First-principles data

Compound; Space group; System; Theory; Result
Mg2YAg; -; (110)-cut slab, ≈7 Å thick, Mg → Cd substitution at the outermost Mg sites; r2SCAN; density of electronic states g(E) within roughly 0.2 eV on either side of the Fermi level 0.704 states/eV per atom
hexagonal Sr6RhSb2; #189; -; r2SCAN; E_form -0.7 eV/atom
hexagonal Hf4AlC2Te; #187; -; r2SCAN; density of electronic states g(E) within roughly 0.4 eV on either side of the Fermi level 0.250 states/eV per atom
L12 ZrRh3; #221; hafnium dopant on a zirconium site, 1/8 substitution; r2SCAN; density of electronic states g(E) within roughly 0.4 eV on either side of the Fermi level 0.852 states/eV per atom